| crystal | space group | method | result |
|---|---|---|---|
| Sc6AuGa3 | P2_1/m | r2SCAN | total magnetic moment per atom 0.00 μ_B/atom |
| Ti6IrBi2 | P-62m | r2SCAN | worst-axis ρ_0λ 73.1 ×10⁻¹⁶ Ω m² |
| KMoH2Cl8 | P-1 | r2SCAN+U+rVV10 | formation enthalpy -1.01 eV atom⁻¹ |
| BaMnCl4 | I41/amd | r2SCAN+U+rVV10 | NN Mn–Cl separation 2.36 Å; NN Ba–Cl separation 3.10 Å |
| Ba3CaPt | P41 | r2SCAN | average atomic basin volume of barium from Bader analysis 46.2 Å³; average atomic basin volume of calcium from Bader analysis 65.3 Å³; average atomic basin volume of platinum from Bader analysis 52.0 Å³ |
| Ca2Pt2Al3Sn | Cm | r2SCAN | ⟨q_Bader⟩(Ca) 1.38 e; ⟨q_Bader⟩(Pt) -3.22 e; ⟨q_Bader⟩(Al) 1.29 e; ⟨q_Bader⟩(Sn) -0.21 e |
| Hf2Rh3Pd3 | Pmmm | r2SCAN | DOS at the Fermi level 0.75 per eV per atom |
| Ba2ZnIn7 | P-4m2 | r2SCAN | mean atomic volume 29.1 A^3/atom |